First-principles data

Q: What does PBEsol (partly with r2SCAN force constants) + T-matrix and Boltzmann transport give for a Li dopant on a Si site (LiSi) in 3C-SiC [#216] (neutral charge state, spin magnetic moment 3 μB) (remark: the same calculation in r2SCAN missed its lab check; leaves out scattering by the defect's spin or reorientation; may not be converged in the phonon mesh; the change in the bonds probably reaches beyond the atoms calculated; from a small supercell, whose images affect the defect strongly)?
A: The lattice heat conductivity for 1 × 10¹⁷ defects per cubic centimetre at 300 K is 482 W m⁻¹ K⁻¹, the phononic thermal conductivity at 300 K with 1 × 10¹⁸ defects per cubic centimeter is 471 W m⁻¹ K⁻¹, the κ_lat(300 K) at a defect concentration of 1×10¹⁹ cm⁻³ is 395 W m⁻¹ K⁻¹ and the lattice thermal conductivity at 300 K for a defect concentration of 1 × 10²⁰ cm⁻³ is 212 W m⁻¹ K⁻¹.